{"formula": "tetragonal Ca8Bi5As", "sg": "#82", "xc": "r2SCAN+rVV10", "worst-axis ρ0λ [×10⁻¹⁶ Ω m²]": 46.1}